We ran r2SCAN on NaLiTe (010) [Pnma] (11.4 Å thick film) and found that its valence band maximum below the vacuum level is 4.86 eV.